First-principles data

Calculations on Au3InO6 (space group No. 12) (temperature: 300) with Boltzmann equation in PBEsol yield a directionally averaged lattice thermal conductivity κ_l at 300 K from the phonon BTE with PBEsol force constants of 6.83 W m-1 K-1, a smallest principal value of the PBEsol BTE lattice thermal conductivity tensor at 300 K of 1.88 W m-1 K-1, a ratio of highest to lowest directional lattice thermal conductivity at 300 K from the Boltzmann transport equation with PBEsol of 4.96, an average phonon linewidth-to-frequency ratio at 300 K from the Boltzmann transport equation with PBEsol of 2.35 % and a κ_C/(κ_P + κ_C) at T = 300 K (PBEsol phonon BTE) of 3.61 %.

Calculations on CuHgInTe3 (space group No. 17) (temperature: 300) with Boltzmann equation in PBEsol (remark: without scattering by electrons) yield a directionally averaged lattice thermal conductivity κ_l at 300 K from the phonon BTE with PBEsol force constants of 1.52 W m-1 K-1, a smallest principal value of the PBEsol BTE lattice thermal conductivity tensor at 300 K of 1.14 W m-1 K-1 and a ratio of highest to lowest directional lattice thermal conductivity at 300 K from the Boltzmann transport equation with PBEsol of 1.51.

With Boltzmann equation in PBEsol, we obtain for Be2GeO4 (space group No. 62) (temperature: 300) a directionally averaged lattice thermal conductivity κ_l at 300 K from the phonon BTE with PBEsol force constants of 39.77 W m-1 K-1, a smallest principal value of the PBEsol BTE lattice thermal conductivity tensor at 300 K of 32.01 W m-1 K-1, a ratio of highest to lowest directional lattice thermal conductivity at 300 K from the Boltzmann transport equation with PBEsol of 1.54, an average phonon linewidth-to-frequency ratio at 300 K from the Boltzmann transport equation with PBEsol of 0.45 % and a κ_C/(κ_P + κ_C) at T = 300 K (PBEsol phonon BTE) of 0.83 %.

Calculations on BaMgHgSb2 (space group Pnma) (temperature: 300) with Boltzmann equation in PBEsol yield a directionally averaged lattice thermal conductivity κ_l at 300 K from the phonon BTE with PBEsol force constants of 0.44 W m-1 K-1, a smallest principal value of the PBEsol BTE lattice thermal conductivity tensor at 300 K of 0.29 W m-1 K-1, a ratio of highest to lowest directional lattice thermal conductivity at 300 K from the Boltzmann transport equation with PBEsol of 2.33, an average phonon linewidth-to-frequency ratio at 300 K from the Boltzmann transport equation with PBEsol of 5.66 % and a κ_C/(κ_P + κ_C) at T = 300 K (PBEsol phonon BTE) of 25.09 %.